Simulation summary

According to HSE06+D3(BJ), monoclinic OsNaOCl4 (space group #12) has a theoretical band gap of 0.00 eV.

At the MS2 level, trigonal Cr2TiO6 (space group #162) shows a density of states within about 0.4 eV of the Fermi energy of 0.355 states/eV per atom, an electron spin polarization in an energy window around E_F of 100 % and a maximum local spin moment of 2.079 Bohr magnetons.

At the PBEsol level, the (001) surface of orthorhombic InAg2 (space group #63) (7.2 Å film) shows a surface formation energy of 0.75 J/m2.

According to r2SCAN, the (010) surface of monoclinic SnAu2In2 (space group #11) (4.7 Å film) has an average nearest-neighbor distance of 2.785 Å, a height difference between the highest and lowest nuclei in the film of 2.913 Å and a shortest interatomic distance of 2.755 Å.

According to PBEsol+DMFT, monoclinic PdGeSe4 (space group #10) has a largest paramagnetic-state d-shell local moment at long times of 0.034 Bohr magnetons, a largest instantaneous d-shell magnetic moment of 0.960 Bohr magnetons and a quasiparticle mass enhancement of 1.019.

Measurements on Ga2Se3 (phase not stated) find a band gap of 2.0 eV. According to HSE12s, orthorhombic Ga2Se3 (space group #44) has a theoretical maximum gap around the Fermi energy of 1.672 eV and a theoretical occupied-unoccupied gap of 1.672 eV.

According to TPSS, the (110) surface of m-NbLaO4 (14.6 Å film) (remark: doubtful: it includes the strain energy of another functional's geometry) has a surface formation energy of 0.90 J/m2.

At the r2SCAN level, trigonal Zr10Si7 (space group #162) shows an a-axis lattice constant of 8.101 Å and a unit-cell parameter c of 5.666 Å.

According to PBEsol, WMn2Si (space group Fm-3m) has an average volume per atom of 11.8 Å3/atom.

According to PBEsol, the (11-20) surface of hexagonal WNb2CN2 (space group #187) (8.8 Å film) has a work function Φ of 4.30 eV.

According to PET-OMat-S (machine-learned potential), Ca2PtAs2 (space group C2/m) (remark: without LO-TO splitting) has a highest Γ-point phonon frequency of 244 cm^-1.

At the MACE-MPA-0 (machine-learned potential) level, tetragonal Ga2Nb2Ti (space group #127) (remark: without LO-TO splitting) shows a highest Γ-point phonon frequency of 261 cm^-1.

At the PET-OMAD-S (machine-learned potential) level, the (100) surface of tetragonal SnZn2Ag2 (space group #127) (11.8 Å film) shows a surface formation energy of 0.71 J/m2.

At the r2SCAN+SOC level, Ti at the Nb position (Ti_Nb) in trigonal Nb2HfC3 (space group #164) (1 in 8) shows a ΔE_sub of -0.77 eV.

At the PBEsol level, the (100) surface of tetragonal MoTa4 (space group #87) (14.6 Å film) shows a surface formation energy of 3.09 J/m2.

According to HSE06, the (10-11) surface of NiSnO3 (space group R-3) (8.6 Å film) has a maximum local spin moment of 1.731 Bohr magnetons.